MgZn2GaN3 (R3m) | AFQMC on the volume (with the RPA's size correction and r2SCAN's curve) | equilibrium volume V0 from auxiliary-field QMC 11.82 Å³ per atom | B0 (AFQMC) 157 GPa
YAl(BO₃)₂ (R3̄, rhombohedral) | AFQMC on the volume (with the RPA's size correction) | equilibrium volume V0 from auxiliary-field QMC 9.75 Å³ per atom | auxiliary-field quantum Monte Carlo correction to the volume 0.1 % | B0 (AFQMC) 176 GPa
ScGaAl₂O₆ (R3, rhombohedral) | AFQMC on the volume (with the RPA's size correction) | equilibrium volume V0 from auxiliary-field QMC 9.59 Å³ per atom | auxiliary-field quantum Monte Carlo correction to the volume 0.5 % | B0 (AFQMC) 227 GPa
YScAl₂O₆ (Pmc2₁, orthorhombic) | AFQMC on the volume (with the RPA's size correction) | equilibrium volume V0 from auxiliary-field QMC 9.78 Å³ per atom | auxiliary-field quantum Monte Carlo correction to the volume 0.2 % | B0 (AFQMC) 218 GPa